r²SCAN predicts that Ta self-diffusion in bulk bcc Ta (remark: this method missed its lab check) has a migration barrier of the Ta vacancy of 0.82 eV and a migration barrier of the Ta self-interstitial of 0.00 eV.